trigonal BaTa<sub>2</sub>O<sub>6</sub> (No. 162)
functional: r2SCAN
rms displacement along one axis at 0 K (Ba): 0.042 Å
rms displacement along one axis at 0 K (Ta): 0.032 Å
rms displacement along one axis at 0 K (O): 0.058 Å